r²SCAN predicts that monoclinic Cu5HgSn2Te4Se4 [P2] has a product of λ and the phonons' mean square energy of 32 meV² and a logarithmic mean energy of the phonons that couple in r2SCAN of 9.0 meV.